DFT results

double perovskite LiBa2ReO6 [Fm-3m] by GGA-PBEsol → enthalpy of formation -2.41 eV atom⁻¹